Computed values

PET-MAD-S 1.6 (machine-learned potential) predicts that Rb2Na4AsP (Pmm2) has an aggregate shear-wave velocity V$_S$ of 2.003 km s⁻¹ and a Debye temperature Θ$_D$ from the average sound velocity of 212.5 K.
PET-OMAD-S (machine-learned potential) predicts that monoclinic Cd$_2$MgZn$_3$S$_6$ (Pm) has an aggregate shear-wave velocity V$_S$ of 2.335 km s⁻¹ and a Debye temperature Θ$_D$ from the average sound velocity of 280.7 K.
PBEsol gives NbAl2W12 (I4/m) an aggregate shear-wave velocity V$_S$ of 2.676 km s⁻¹ and a Debye temperature Θ$_D$ from the average sound velocity of 356.2 K.
PET-OMAD-S (machine-learned potential) predicts that Hf5TiCuTe2 (Amm2) has an aggregate shear-wave velocity V$_S$ of 2.179 km s⁻¹ and a Debye temperature Θ$_D$ from the average sound velocity of 268.0 K.